Calculations on K2Mg3AcF12 (No. 166) with r²SCAN yield a formation energy of -3.55 eV per atom. With r²SCAN, we obtain for La2CuIn8 (No. 123) a formation energy of -0.44 eV per atom. With r²SCAN, we obtain for Na4Si2Se5 (P-1) a formation energy of -1.06 eV per atom. With r²SCAN, we obtain for MgNi3Ge2 (P63/mmc) a formation energy of -0.30 eV per atom.